Simulation summary

Calculations on a random substitutional alloy of Hf₂Ge₀.₅Ni₀.₅ (space group No. 140) with r2SCAN yield an average Hf–Ge bond length of 2.80 Å, an average Hf–Ni bond length of 2.76 Å, an average NN distance d(Ge–Ge) of 2.75 Å, an average Ge–Ni bond length of 2.62 Å and an average NN distance d(Ni–Ni) of 2.54 Å.
Calculations on a defect pair of a Cl dopant on an O site and a Ga dopant on a Zr site (Cl_O–Ga_Zr) in monoclinic ZrO₂ (space group No. 14) with PBE0 (remark: the host may rearrange around Cl_O–Ga_Zr(+4); the host may rearrange around Cl_O(+3); the host may rearrange around Ga_Zr(+1)) yield a pairing energy (energy cost of separating the pair) for Cl_O³⁺ + Ga_Zr¹⁺ -> (Cl_O-Ga_Zr)⁴⁺ of 2.20 eV.
With r2SCAN, we obtain for Li₂SnS₃ (133̄) (space group No. 15) (outermost layer Li₂SnS₃, subsurface Li₂SnS₃) a direction-averaged surface stress (tensile positive) of 0.8 N/m.
With r2SCAN, we obtain for the (10-1) surface of AgPO3 (space group P21/c) (ending in O over Ag, PO2, O and P) a specific surface energy of 0.34 J/m^2.
With r2SCAN, we obtain for SrMgIn₃ (112) (space group No. 119) (outermost layer In, subsurface SrMgIn) a direction-averaged surface stress (tensile positive) of 1.0 N/m.
With r2SCAN, we obtain for the (001) surface of BiMnO3 (space group C2/c) (ending in half a plane of O over Mn) a vacuum work function of 4.31 eV.
Calculations on Ba₂Ca(HPO₄)₂(H₂PO₄)₂ (011) (space group No. 14) (outermost layer BaHO₂, subsurface HO) with r2SCAN yield a shift of the outer O atoms toward the vacuum, relative to the slab midplane of 0.00 Å, a shift of the outer H atoms toward the vacuum, relative to the slab midplane of -0.98 Å and a shift of the outer Ba atoms toward the vacuum, relative to the slab midplane of -0.31 Å.
Calculations on the (110) surface of Ba3VO5 (space group I4/mcm) (ending in Ba over Ba2O2, from the bulk band edges) with HSE06 yield an electron affinity χ of 2.18 eV.
With r2SCAN, we obtain for Dy₂Pd₂In (110) (space group No. 127) (outermost layer half a layer of In, subsurface Dy) a shift of the outer In atoms toward the vacuum, relative to the slab midplane of -0.15 Å.
Calculations on In₂GeS₄ (110) (space group No. 12) (outermost layer half a layer of Ge, subsurface S) with r2SCAN yield a shift of the outer Ge atoms toward the vacuum, relative to the slab midplane of -0.14 Å.
With HSE06, we obtain for Ag₃In(PO₄)₂ (112) (space group No. 12) (outermost layer O, subsurface O, O and O, from the bulk band edges) an electron affinity χ of 3.90 eV.
Calculations on the dilute limit of Ga doping in Y₅Si₄ (space group No. 62) with r2SCAN (remark: it replaces Si; with a chemical potential of -1.37 eV for the replaced atom) yield a solution energy relative to the elemental solute of -1.12 eV.
With r2SCAN, we obtain for the (001) surface of stannite Cu2MnSnSe4 (space group I-42m) (ending in half a plane of Cu over 2 Se, pattern: 2 of 2 that end so) a magnetization integrated within the sphere around each topmost Mn atom of 4.28 μ_B.
With HSE06, we obtain for Ba₂HgS₃ (001) (space group No. 62) (outermost layer Hg, subsurface S, from the bulk band edges) an electron affinity χ of 3.69 eV.
Calculations on an O dopant on a P site (O_P) in CaIn₂P₂ (space group No. 194) (at the chemical potential limit most favorable to the defect) with r²SCAN with HSE06 band edges yield a defect formation energy of the +1 charge state for EF at the valence band edge of 2.12 eV, a defect formation energy of the -1 charge state for EF at the valence band edge of 2.54 eV, a defect formation energy of the -2 charge state for EF at the valence band edge of 3.31 eV and a defect formation energy of the -3 charge state for EF at the valence band edge of 4.17 eV.
Calculations on the (101) surface of stannite Cu2CdGeSe4 (space group I-42m) (ending in half a plane of Cd over Se, from the bulk band edges) with r2SCAN yield an ionisation energy of 4.88 eV.